Computed values

Calculations on Pb2MgZnSe4 (Pmmm) with PBEsol yield a theoretical electronic band gap of 0.00 eV. Calculations on cerium nitride (Fm-3m) ((111) biaxial strain, ε = +1%) with MACE-MPA-0 (machine-learned potential) yield a strain energy of 2.719 meV atom⁻¹ and a half-trace of the in-plane stress tensor (compression negative) of 2.702 GPa. With PBEsol+DMFT, we obtain for AuVS2 (R-3m) (at 10 GPa) a long-time d-shell moment in the paramagnet (maximum over sites) of 0.277 μB, a largest instantaneous d-shell magnetic moment of 1.845 μB and a quasi-particle mass in units of the bare band mass of 1.264. With PBEsol, we obtain for ordered Cd0.6Zn0.4Se (Imm2) a ΔE_f of -0.59 eV atom⁻¹. With mBJ, we obtain for KAlTe2 (P4_2/m) ((001) biaxial strain, ε = -3%) an electron band mass of 1.02 mₑ. With HSE06+D3(BJ), we obtain for C18Br6 (Fdd2) (at 4.5 gigapascals) (remark: without LO-TO splitting) an ω_max(Γ) of 2301 cm⁻¹. Calculations on SnO (Pca21) (+3% uniaxial strain along [100], other dimensions held) with rev-vdW-DF2 yield an electron band mass of 0.58 mₑ. Calculations on C6F8O4 (P-1) (under uniaxial strain of -3% in the [100] direction) with GLLB-SC yield a theoretical electronic band gap of 4.84 eV. With LDA, we obtain for Ag3RuF7 (Cm) a max. atomic spin moment m_s of 1.427 μB. With r2SCAN, we obtain for NaLaSi2O6 (P4/mmm) a theoretical min. direct gap of 4.810 eV. Calculations on BaVI4 (P2/m) with BEEF-vdW yield a magnetic moment per atom of 0.50 μB/atom. Calculations on Co2AgSn4 (R-3m) with PET-OMat-S (machine-learned potential) yield a C44 of 34.06 GPa, a VRH Poisson's ratio of 0.322, a longitudinal wave velocity of the polycrystalline aggregate of 3.881 km/s, a transverse sound velocity v_t of the polycrystalline aggregate of 1.990 km/s and a Debye temperature (elastic) of 243.7 K.